DFT results

RPBE + transition-state theory with r2SCAN vibrations predicts that the Cu adatom on Al/Cu-terminated θ-CuAl2(101) (lowest-energy displacement pattern found for the top atoms in the termination's own unit cell) (remark: the same calculation in r2SCAN missed its lab check on pure metals' adatoms; its lowest form is Cu on Al's site plus Al adatom; a lower path may exist; this form of the face wouldn't be stable in equilibrium; the path runs obliquely to this direction) has a log10 of the surface-defect hopping diffusivity in cm²/s at 300 °C, parallel to [1̄1̄1] of -9.2, a log10 of the mass-transfer surface diffusivity δ_s·D_s in cm^3/s along [1̄1̄1] at 100 °C, stoichiometric composition of -23.8, a log10 of the mass-transfer surface diffusivity δ_s·D_s in cm^3/s along [1̄1̄1] at 300 °C, stoichiometric composition of -18.8 and a log10 of the mass-transfer surface diffusivity δ_s·D_s in cm^3/s along [1̄1̄1] at 400 °C, stoichiometric composition of -17.5.
DFT-PBEsol predicts that Gd,Ce-codoped polar orthorhombic (Pca2_1) Hf₀.₅Zr₀.₅O₂ with Gd on 6.25% and Ce on 3.12% of the cation sites and compensating vacancies on 1.56% of the O sites (0 GPa, Zr₁₅Hf₁₄Gd₂CeO₆₃ quasirandom supercell, single configuration, single domain, 1-axis on the long axis, 3-axis on the polarization vector as defined from cubic fluorite) (remark: not checked against measurements) has a piezoelectric coefficient e33 of -1.31 C/m², a piezoelectric coefficient e31 of -1.11 C/m², a piezoelectric coefficient e32 of -1.50 C/m², a piezoelectric coefficient e15 of -0.12 C/m² and a piezoelectric coefficient e24 of 0.71 C/m².
PBE0-D3(BJ) on r2SCAN+rVV10 geometries predicts that one N2 molecule in phosphosilicate glass with one P to eight Si (modelled as Si32P4O74) (at one cell's lowest site, centred 3.25 Å from the nearest atom of the undisturbed glass, closest contact N to O 3.13 Å) (remark: not checked against measurements; the glass is a bond-switching model) has a solution energy (relative to the free gas, negative if bound) of -0.30 eV.
r2SCAN with half a core hole predicts that an O atom (of a hydroxyl; neighbours In at 2.22 Å (which has 6 O), In at 2.25 Å (6 O), Zn at 2.32 Å (5 O); H at 0.976 Å; 0.98 Å from the defect) at interstitial H (charge +1; as a hydroxyl; nearest metals Zn at 2.3 Å, In at 2.7 Å, In at 2.7 Å, In at 2.8 Å and Zn at 3.0 Å) in amorphous InGaZnO₄ quenched at 3 K/ps (broadening = 1 eV, energy calibrated to expt. ZnO peak) (remark: not checked against measurements; a learned potential made the glass) has a cross-section at the top of the only O K-edge NEXAFS peak of 1.42 Mb.
PBE0-D3(BJ)//ωB97X-D3(BJ) gives the gas-phase dissociative ionization e⁻ + TiCl(OMe)3 → TiCl(OMe)2⁺ + OCH3 + 2 e⁻ (remark: not checked against measurements) a thermodynamic threshold energy at 0 K of 11.18 eV.
DD-PBE0 gives H at an interstitial site in amorphous In-Zn oxide (In:Zn = 1:2 at. ratio) (averaged over samples, E_F at the CBM, relative to ½H₂) (remark: a learned potential made the glass; the activation energy is too high, to judge by measurements) an E_f + E_m (lowest formation energy, long-range migration barrier), q = +1 of 0.35 eV.
ωB97M-V//r2SCAN+rVV10 predicts that AlEt3 adsorbed on α-cristobalite SiO2(101) with 2.4 OSiMe3 and 2.4 OH per nm² (adsorbed as the whole molecule, 0.61 per square nanometre) (remark: not checked against measurements; distant slab atoms move, so it may depend on the cell's size; one of several forms of this termination; counts from the monomer, though the vapour can be largely dimers) has an adsorption energy (negative if bound) of -1.19 eV.
rev-vdW-DF2 predicts that parallel-stacked bilayer InSe switched from AbbA BccB to AbbA CaaC by interlayer sliding (-1% equibiaxial strain, bottom-up stacking notation, uppercase anions) (remark: not checked against measurements) has a lattice constant (fixed at the monolayer value under this strain) of 3.994 Å, a change in the electrostatic potential rise from the vacuum below to the vacuum above of 27.5 mV, an out-of-plane 2D switchable polarisation (magnitude of ΔP_z/2) of 0.122 pC/m, a 2D elastic stiffness constant C11 of the monolayer of 55.2 N/m and a 2D elastic stiffness constant C12 of the monolayer of 15.9 N/m.
LAK on r2SCAN geometries gives an O atom (bonded to 2 In and 2 Ga; 3.75 Å from the defect) at an O vacancy (charge +2; the missing O was bonded to 1 In, 1 Ga and 1 Zn; nearest metals Zn at 2.1 Å, Ga at 2.7 Å, In at 2.9 Å, Zn at 3.4 Å and Ga at 3.5 Å) in a-In–Ga–Zn–O with cation ratio In:Ga:Zn = 1:2:1 (remark: such values missed their lab check; a learned potential made the glass; includes a lasting rearrangement of the glass) a C_Q(¹⁷O) of 3.26 MHz.
ωB97M-V//ωB97X-D3(BJ) gives gaseous SnCl3(NCMe) (name: (acetonitrile)trichlorotin) (remark: not checked against measurements) an adiabatic IE of 6.70 eV.
BEEF-vdW on rescaled rev-vdW-DF2 geometries predicts that the Ir(100) slab with a single B-for-Ir substitution at 3.8 Å depth (B moves off-site on relaxation) (remark: the same calculation in rev-vdW-DF2 missed its lab check on pure metals; the real surface reconstructs, unlike this one) has a ΔE_sub (B from BH₃(g) − 3/2 H₂(g), Ir to Ir(s)) of 0.73 eV.
r2SCAN+rVV10 gives the band of the N-C stretch of CH2 bonded to C and N (mixed with the N-C stretch of CH3 bonded to N; skeletal bend at Si bonded to N and three Si; one mode per cell) at the reacting site after the step Si-H* + Hf(NEtMe)4 → Si-NEtMe* + HfH(NEtMe)3 on Si(100)-(2×1), with one H on each dimer atom (1.2 nm² cell) (remark: the product may have lower forms) a mean bond length ⟨r⟩ of the stretching bonds of 1.460 Å, a bond-parallel Cartesian force constant k_∥ between the two bonded atoms of 18.3 eV/Å² and a share of the assigned vibration in the band of 27 %.